At the r2SCAN+SOC level, the (110) surface of Au₂MgCa (P4/mmm, No. 123) (9.7 Å thick layer) (remark: doubtful: it includes the strain energy of another functional's geometry) shows a surface formation energy of 0.7 J m-2.
At the r2SCAN meta-GGA level, the (112̄0) surface of Sn₂AuSb (R3m, No. 160) (4.1 Å thick layer) shows a surface formation energy of 0.4 J m-2.
At the PET-MAD-S 1.6 (machine-learned potential) level, the (001) surface of MoNbSi (Pnma, No. 62) (16.1 Å thick layer) shows a surface formation energy of 2.7 J m-2.
At the r2SCAN meta-GGA level, the (112̄0) surface of YLi₂RbCl₆ (R3̄, No. 148) (6.5 Å thick layer) shows a surface formation energy of 0.2 J m-2.
At the HISS level, the (010) surface of AcCN₂F (P2₁/m, No. 11) (10.3 Å thick layer) (remark: doubtful: it includes the strain energy of another functional's geometry) shows a surface formation energy of 0.7 J m-2.
At the HSE06 hybrid DFT level, the (010) surface of ZnInScSe₃ (P2₁/m, No. 11) (7.8 Å thick layer) (remark: doubtful: it includes the strain energy of another functional's geometry) shows a surface formation energy of 0.4 J m-2.
According to DFT (PBEsol), the (110) surface of K₂RbP (Fm3̄m, No. 225) (16.8 Å thick layer) has a surface formation energy of 0.3 J m-2.
At the PET-OMat-S (machine-learned potential) level, the (100) surface of KMnF3 (P21/m) (8.8 Å film) (remark: not the ground state) shows a surface formation energy of 0.4 J m-2.
At the HSE12s level, the (001) surface of IrTa (Pmma, No. 51) (9.6 Å thick layer) (remark: doubtful: it includes the strain energy of another functional's geometry) shows a surface formation energy of 2.5 J m-2.
According to HSEsol, the (110) surface of NiPd₄Fe₄ (I4/mmm, No. 139) (11.4 Å thick layer) (remark: doubtful: it includes the strain energy of another functional's geometry) has a surface formation energy of 1.8 J m-2.
At the PET-OMat-S (machine-learned potential) level, the (100) surface of Cu₅Pt₂Ge (Pbam, No. 55) (5.2 Å thick layer) shows a surface formation energy of 1.4 J m-2.
According to r2SCAN meta-GGA, the (110) surface of AgYCa₂ (P4mm, No. 99) (10.3 Å thick layer) has a surface formation energy of 0.7 J m-2.